First-principles data

With PBE0-D3(BJ), we obtain for the gas-phase reaction TaCl3(OH)2 → TaCl2(OH)2 + Cl a Ta-Cl internuclear distance to the outgoing ligand in the undissociated reactant of 2.375 Å, a total Wiberg-Mayer bond order to the leaving ligand of 0.79, a compliance-based force constant of the bond that breaks of 169 N/m, a QTAIM charge of the leaving ligand in the reactant of -0.63 e and a vertical electronic dissociation energy (unrelaxed fragments) of 483 kJ/mol.

With PBE0-D3(BJ), we obtain for the gas-phase reaction TaF3Cl2 → TaF3Cl + Cl a Ta-Cl internuclear distance to the outgoing ligand in the undissociated reactant of 2.264 Å, a total Wiberg-Mayer bond order to the leaving ligand of 1.06, a compliance-based force constant of the bond that breaks of 267 N/m, a QTAIM charge of the leaving ligand in the reactant of -0.52 e and a vertical electronic dissociation energy (unrelaxed fragments) of 469 kJ/mol.

With PBE0-D3(BJ), we obtain for the gas-phase reaction TaCl4(NMe2) → TaCl3(NMe2) + Cl a Ta-Cl internuclear distance to the outgoing ligand in the undissociated reactant of 2.329 Å, a total Wiberg-Mayer bond order to the leaving ligand of 0.90, a compliance-based force constant of the bond that breaks of 178 N/m, a QTAIM charge of the leaving ligand in the reactant of -0.59 e and a vertical electronic dissociation energy (unrelaxed fragments) of 461 kJ/mol.

With PBE0-D3(BJ), we obtain for the gas-phase reaction TaCl2(OiPr)3 → TaCl(OiPr)3 + Cl a Ta-Cl internuclear distance to the outgoing ligand in the undissociated reactant of 2.426 Å, a total Wiberg-Mayer bond order to the leaving ligand of 0.68, a compliance-based force constant of the bond that breaks of 142 N/m, a QTAIM charge of the leaving ligand in the reactant of -0.66 e and a vertical electronic dissociation energy (unrelaxed fragments) of 530 kJ/mol.

Calculations on the gas-phase reaction TaCl4(OiPr) → TaCl3(OiPr) + Cl with PBE0-D3(BJ) yield a Ta-Cl internuclear distance to the outgoing ligand in the undissociated reactant of 2.344 Å, a total Wiberg-Mayer bond order to the leaving ligand of 0.86, a compliance-based force constant of the bond that breaks of 198 N/m, a QTAIM charge of the leaving ligand in the reactant of -0.59 e and a vertical electronic dissociation energy (unrelaxed fragments) of 465 kJ/mol.